SrCoIr [Imma] (no spin) was studied in DFT (r2SCAN), where its E_f equals 0.1 eV/atom.
Within hybrid DFT (HSE06), CsBaLaWO6 [R3] is found to have a calculated minimum direct band gap of 4.00 eV.